Computed values

BaPb2V6O18 [C2] (+3% shear strain between [001] and [010]) was studied in HISS, where its calculated E_g^dir equals 4.757 eV, its strain energy per atom equals 0.854 meV atom⁻¹ and its shear stress equals 0.613 GPa.
As2SSe2 [R-3m, rhombohedral] was studied in LAK, where its calculated E_g^dir equals 0.785 eV.
NaCaLaBr6 [P3, trigonal] was studied in HISS, where its calculated E_g^dir equals 5.592 eV, its VRH shear modulus G equals 14.74 GPa, its VRH-averaged elastic modulus E equals 38.75 GPa, its single-crystal elastic constant C11 equals 50.42 GPa, its single-crystal elastic constant C12 equals 22.33 GPa and its single-crystal elastic constant C13 equals 30.02 GPa.
Be3Zn3S5Se [P3m1, trigonal] (+1% isotropic strain within the (0001) plane) was studied in B1WC, where its calculated E_g^dir equals 3.332 eV.